When Al(acac) adsorbed on Ru(10-11) (acac: acetylacetonate) is calculated with r²SCAN+rVV10//rev-vdW-DF2 (remark: the same calculation in rev-vdW-DF2 missed its lab check), the ΔE_f [Al(s), CH4(g), H2O(g), H2(g) reference] is 1.66 eV.

We ran r²SCAN+rVV10 on H2O2 adsorbed on amorphous SiO2 with 4.1 Si-CH3 per nm² (coverage 0.69 per nm², intact) (remark: one small patch, and a learned potential made the glass; at best metastable, as a reacted form is lower in r2SCAN+rVV10) and found that its surface preparation energy (distortion to the adsorption geometry) is 0.06 eV, its E_def(adsorbate) is 0.03 eV, its ΔE_int of the deformed adsorbate and slab is -0.66 eV, its non-local dispersion part of the adsorption energy is -0.21 eV, its change in vibrational zero-point energy (ZPE) due to adsorption is 0.07 eV and its ω_max of the adsorbate (harmonic) is 3650 cm-1.

When an O atom (bonded to 1 In and 3 Ga at 1.92 to 2.51 Å) in amorphous InGaZnO4 with a low mass density of 4.75 g cm⁻³ (defect-free, quenched sample 1) is calculated with r²SCAN with semicore states (remark: such values missed their lab check; a learned potential made the glass), the NQCC C_Q for ¹⁷O is 3.50 MHz.

We ran RPBE//rev-vdW-DF2 on CH3CC* dissociation to CH2CC* + H* at the (321) surface of molybdenum and found that its forward activation barrier from the adsorbed reactant is 0.51 eV.

When a fluorine dopant on an oxygen site (F(O)) in monoclinic hafnium dioxide (charge 0, spin 1/2, on the O site with 3 Hf at a mean 2.08 Å, about C1 symmetry, nucleus: Hf with 7 O at 2.04 to 2.26 Å, 5.66 Å from the atom with the most spin) is calculated with HSE, the spin-up minus spin-down electron count in the atom's Voronoi cell is 0.010 electrons, the s-projected spin magnetization within the atom's PAW sphere is 0.001 electrons and the N_d↑ − N_d↓ in the atom's PAW sphere is 0.009 electrons.

We ran binary-encounter-Bethe (BEB) theory on Hartree-Fock orbitals with an ωB97M-V threshold on gaseous IrH(CO)3 (name: tricarbonylhydridoiridium) (remark: not checked against measurements; Hartree-Fock's electronic state may differ from DFT's) and found that its total electron ionization (EI) cross-section maximum is 13.6 Å² and its electron energy at the peak of the ionisation cross section is 88 eV.

We ran HSE06 ΔSCF on r²SCAN+rVV10 geometries on a C atom (bonded to 3 H and C; one of 3 alike) of intact adsorbed GaEt3 on OH/H-terminated Si(100)-(2×1) (one of each per dimer, all OH on the same side of the dimer row) (coverage 0.85 per nm²) (remark: its lab check passed, but had no case like this) and found that its C 1s XPS binding energy referred to the vacuum level of the surface before adsorption and calibrated to a single measured peak is 288.79 eV.